First-principles data

According to DFT (r2SCAN), KLaSn₂O₆ in No. 123 has a bulk modulus B0 of 169 GPa.
At the hybrid DFT (HSE06) level, ZnNi5 in Cmmm (+1.5% uniaxial strain along [100]) shows a net magnetic moment μ of 0.57 μ_B/atom.
According to DFT (LDA), Cr₂TiNbN₄ in No. 10 (magnetic moments in a 120° spiral) has a density of electronic states g(E) within roughly 0.4 eV on either side of the Fermi level of 0.569 states/eV per atom, a highest spin moment of any atom of 1.778 Bohr magnetons and a magnetic energy difference ΔE vs. the FM-start calculation of 19.47 meV per Cr atom.
According to SG4, Nb6NiAu in Pm-3 has a theoretical band gap Eg of 0.00 eV.
According to DFT (r2SCAN), EuNi2Ga in P63/mmc (remark: without LO-TO splitting) has a highest optical phonon frequency at Γ of 265 cm-1.
At the PET-OMat-S (machine-learned potential) level, ordered V₂Al₀.₅Ga₀.₅ in No. 65 shows a G_Hill of 72.59 GPa, a Hill-averaged Young's modulus of 187.9 GPa, an isotropic Poisson ratio (VRH) of 0.294, a longitudinal acoustic velocity (polycrystalline average) of 6.509 km/s, a S-wave velocity of the polycrystalline material of 3.513 km/s and a Debye temperature ΘD from the average sound velocity of 482.8 K.
According to PET-OMAD-S (machine-learned potential), SbBPAs in No. 160 has a frequency of the lowest Γ-point optical mode (negative values denote imaginary frequencies) of 52.06 cm-1.
According to hybrid DFT (HSE06), CaAg₂Si₂ in No. 139 (+2.4% equibiaxial strain in (100)) has a theoretical band gap Eg of 0.00 eV.